Calculated properties

Compound	Symmetry	System	Functional	Remark	Result
AsS2	P21	-	r²SCAN+rVV10	-	shear modulus of elasticity 12 GPa; elastic modulus (E) 30 GPa
Mg3AuGa3	C2/m	-	r²SCAN, from the Fermi surface	-	mean plasma frequency 5.31 eV
Bi3SbS6	P2_1	-	r²SCAN+rVV10	-	net magnetization 0.00 μ_B/atom
Mg3In2GaAs3Se3	Pm	-	r²SCAN	-	ρ 4.36 g/cm^3; formation energy with respect to competing phases 57 meV atom⁻¹; cohesive energy 3.30 eV per atom
Li3Au5S4	R-3m	(10-11) surface	r²SCAN	-	surface energy σ 0.31 J/m2
MgLi2SiO4	I-4	-	r²SCAN	-	computed bandgap 5.74 eV
RhMnO4	P2_1/c	-	r²SCAN+U	-	shear modulus of elasticity 108 GPa; elastic modulus (E) 280 GPa
AuBeAgGeTe4	I-4	-	HSE06+D3	-	net magnetization 0.00 μ_B/atom
beta-SbO2	C2/c	(11-1) surface	r²SCAN+rVV10	-	surface energy σ 0.95 J/m2
NOPF6(01-1) surface	P1	-	r²SCAN+rVV10	-	surface energy σ 0.18 J/m2
RbTaO3	R3m	(10-11) surface	r²SCAN	may be polar	surface energy σ 0.98 J/m2
Zr6N5	P4/mmm	-	phonons alone in r²SCAN, at 300 K	-	r2SCAN electron mean free path at 300 K 2.9 nm